We ran TASK on the (100) face of Ba2CdAsBi [Cmc2_1, no. 36] (d_slab = 7.1 Å) and found that its conduction band minimum below the vacuum level is 2.12 eV.
We ran HISS on the (11-20) face of Sc2N [P6_3mc, no. 186] (d_slab = 6.4 Å) and found that its electron work function is 3.15 eV.